1. melt-quenched amorphous Ti–Te–O (14.3 at.% Ti, 19 at.% Te and 66.7 at.% O): r²SCAN (remark: a learned potential made the glass) static relative permittivity 24.950
2. melt-quenched amorphous GeAsTeSe (atomic ratio Ge:As:Te:Se = 20:37:13.8:29.2): HSE (remark: a learned potential made the glass) theoretical E_g excluding tail states 1.712 eV
3. melt-quenched amorphous Hf–Ti–Zr–O (17 at.% Hf, 13 at.% Ti, 3.3 at.% Zr and 66.7 at.% O): r²SCAN+rVV10 (remark: a learned potential made the glass; this method failed its lab check; its conductivities tend to be low) Allen–Feldman thermal conductivity κ_AF at 300 K 0.885 W m⁻¹ K⁻¹, thermal diffusivity (300 K) 0.347 mm²/s
4. amorphous Cu58Mo42: r²SCAN (remark: a learned potential made the glass; the alloy has partly unmixed; some cells are partly ordered) harmonic c_V at 100 K 0.206 J/g·K, harmonic c_V at 150 K 0.259 J/g·K, harmonic c_V at 200 K 0.284 J/g·K, harmonic c_V at 250 K 0.297 J/g·K, harmonic c_V at 300 K 0.305 J/g·K, harmonic c_V at 400 K 0.313 J/g·K
5. melt-quenched amorphous GeSbTe (atomic ratio Ge:Sb:Te = 29:24:47): a learned potential ρ 5.732 g/cm3, atom density 31.310 atoms/nm³, average coordination number Z 3.177
6. melt-quenched amorphous Ta–La–Hf–O (13.2 at.% Ta, 11.9 at.% La, 7.9 at.% Hf and 66.9 at.% O): r²SCAN+rVV10 (remark: a learned potential made the glass) ρ 7.696 g/cm3, Young's modulus of elasticity 86.388 GPa, mean coordination of the cations 6.520, mean bond length 2.223 Å, formation energy E_f -3.491 eV per atom
7. melt-quenched amorphous Al₂O₃, Be at the Al position: HSE (remark: this method missed its lab check; a learned potential made the glass; only 3 of 6 sites gave a value) SD of vertical charge transition level from E_VBM across defect sites (q: 0 → -1) 0.05 eV
8. amorphous Sn68Zn32 oxide: r²SCAN+rVV10 (remark: a learned potential made the glass; this method failed its lab check; its conductivities tend to be low) Allen–Feldman thermal conductivity κ_AF at 300 K 0.790 W m⁻¹ K⁻¹, thermal diffusivity (300 K) 0.315 mm²/s